crystal  symmetry  theory  lifetime of electrons at 2 eV by G0W0 [fs]  inelastic mean free path of electrons at 2 eV by G0W0 [nm]  inelastic mean free path of electrons at 5 eV by G0W0 [nm]  lifetime of holes at 2 eV by G0W0 [fs]  inelastic mean free path of holes at 2 eV by G0W0 [nm]
sodium technetium arsenide NaTc3As2  C2/m  G0W0@r2SCAN  7.7  1.64  1.0  5.2  1.1
As4Sc5Te  Immm  G0W0@r2SCAN  5.2  1.0  0.8  17.4  6.2
Ti-Nb-Pd compound Ti2NbPd  Fm-3m  G0W0@r2SCAN  4.6  1.2  0.6  2.6  1.1
YPt5Al2  I4/mmm  G0W0@r2SCAN  13.7  7.0  1.7  13.5  4.1